Calculations on Ge on In's site near the interface of amorphous Al2O3 on bixbyite In2O3(001) (3.7 Å into the bixbyite In2O3 from interface 1) with DFT-HSE06 (remark: one site in one model; shallow levels aren't counted) yield a stable charge across the gap of bixbyite In2O3 of 1 e.